First-principles data

[PBEsol on r2SCAN geometries] Pt substituting for Ta in amorphous Ta₄N₅, avg. over sites (remark: not checked against measurements; a learned potential made the glass; other atoms move most in some hops; some hops don't start from their lowest state; sites were chosen for an easy hop of the host's atom): Em (hop into adjacent Ta vacancy) = 1.04 eV
[harmonic transition-state theory on optB88-vdW//rev-vdW-DF2] the reaction H2* + Br* → HBr* + H* on Si-terminated tetragonal WSi2(112) (remark: the same calculation in rev-vdW-DF2 missed its lab check on barriers): log10 of the site-normalized forward rate constant in s⁻¹ at unit coverages, 200 °C = -1.8, log10 of the site-normalized forward rate constant in s⁻¹ at unit coverages, 300 °C = 0.1, log10 of the site-normalized forward rate constant in s⁻¹ at unit coverages, 400 °C = 1.4, common logarithm of the rate constant of the back reaction in s⁻¹ per site, at 300 °C and unit coverages = 9.9
[LDA] antipolar o-ZrO₂ (Pbca) with Ce substituted at 6.25% of the cation sites, lattice-matched to the polar phase's (001) plane under -1% biaxial strain, own minimum-energy orientation, cation disorder from a single Zr₃₀Ce₂O₆₄ SQS (remark: not checked against measurements): shortest edge length of the pseudo-cubic unit cell = 4.993 angstrom, bpc (apc ≤ bpc ≤ cpc) = 5.086 angstrom, longest cell edge in the pseudocubic setting = 5.177 angstrom
[ωB97M-V//ωB97X-D3(BJ)] gas-phase ion-pair formation e⁻ + SiMe2(OMe) → SiMe2⁺ + OCH3⁻ + e⁻ (remark: not checked against measurements): thermochemical threshold at 0 K = 9.87 eV
[r2SCAN+rVV10] clean Cu(111), reaction SiPh(OMe)3 → C9H13O3Si* + H* (by C-H scission; SiPh(OMe)3 = trimethoxy(phenyl)silane), 1.48 nm² of surface per supercell (remark: this method missed its lab check on barriers): activation energy from the adsorbed state = 1.57 eV, transition-state energy relative to the separated reactants = 0.04 eV
[HSE06 (relaxed in HSE06)] oxygen vacancy in amorphous Ga–Zn–O (Ga:Zn = 5:1), simulation cell of 174 atoms, sample ID 5, Fermi level at the conduction band bottom, energies vs. ½O₂ (remark: a learned potential made the glass; not checked against measurements): defect formation energy at the lowest-energy site, q = +2 = 3.45 eV, defect formation energy at the lowest-energy site, q = 0 = 2.56 eV
[harmonic transition-state theory on rev-vdW-DF2] reaction H2* → 2 H* on Al/Sc-terminated Al3Sc(111) precovered with 13.8 Al per nm², slab area 1.16 × 10⁻¹⁴ cm² per cell (remark: this method missed its lab check on clean surfaces' barriers; only an estimate, as no saddle converged): 200 °C forward rate constant, log10(k/s⁻¹) = 3.1, 300 °C forward rate constant, log10(k/s⁻¹) = 4.2, 400 °C forward rate constant, log10(k/s⁻¹) = 4.9, common logarithm of the rate constant of the back reaction in s⁻¹ per site, at 300 °C and unit coverages = 8.4, log10 of the reaction probability per gas-surface collision at 300 °C = -6.8
[rev-vdW-DF2] AsI₃ (solid), molecular solid, space group: R3̄, formula units per primitive cell: 2 (remark: the crystal's bond lengths may be wrong, to judge by measurements; the crystal's vibrations may need more k-points): wavenumber of the softest optical mode at Γ = 40 cm^-1
[HSE06] Si-I, Fe–B defect pair (Feᵢ–B(Si)), charge 0, spin 3/2, about C3v symmetry, nucleus: B with 4 Si at 2.07 to 2.13 Å and 1 Fe at 2.26 Å, part of the defect, 2.26 Å from the atom with the most spin: nuclear quadrupole coupling constant of ¹¹B = -0.40 MHz, asymmetry of the EFG tensor = 0.00, local spin population from Voronoi analysis = 0.015 electrons, Ns↑ − Ns↓ in the atom's PAW sphere = -0.003 electrons, p-orbital spin population in the atom's PAW sphere = 0.008 electrons
[optB88-vdW//r2SCAN+rVV10] bare Pt(111), reaction AcOH → C2H3O2* + H* (by C-H scission; AcOH = acetic acid), 1.07 nm² cell (remark: r2SCAN+rVV10 missed its lab check on barriers; its electronic state is in doubt): activation energy from the adsorbed state = 1.15 eV, transition-state energy relative to the separated reactants = 0.46 eV
[HSE06 on r2SCAN geometries] a-In-Zn-O (cation ratio In:Zn = 1:3), Zn atom (bonded to 5 O; 3.42 Å from the defect) at an O vacancy holding two H (charge 0; as two H on metals; the missing O was bonded to 1 In and 3 Zn; nearest metals Zn at 1.9 Å, Zn at 2.1 Å, Zn at 2.2 Å, In at 2.3 Å and Zn at 3.0 Å) (remark: such values missed their lab check; a learned potential made the glass): ⁶⁷Zn quadrupolar coupling constant C_Q = 20.6 MHz
[r2SCAN+rVV10] 2H-WS₂ (P6₃/mmc), Sn-for-W substitution (SnW): dNN(Sn–S) at q = -1 = 2.50 angstrom, displacement of Sn from the lattice site in charge state -1 = 0.07 angstrom, dNN(Sn–S) at q = -2 = 2.50 angstrom, displacement of Sn from the lattice site in charge state -2 = 0.03 angstrom